Compound, Symmetry, Theory, Conduction-band effective mass [m₀]
K2SrNpSe4, #10, r2SCAN+rVV10, 8.50
Pr3AsS5Cl2, #9, r²SCAN, 1.80